DFT results

## (10-10) alpha-UO3 surface [P-3m1, no. 164], d_slab = 16.3 Å
N12-SX results
E_vac − E_VBM: 8.34 eV